[LDA] CuAgIn2Te4 (space group I-4): energy relative to the composition-weighted average of CuInTe2 and AgInTe2 in their I-42d forms = 2.014 meV per atom